DFT results

[DFT-PBEsol] tungsten (W) (Im-3m), ordered alloy with V substituting for 1 of 16 W atoms, W15V (Pm-3m), neutral cell: average lattice parameter a referred to the host unit cell = 3.143 Å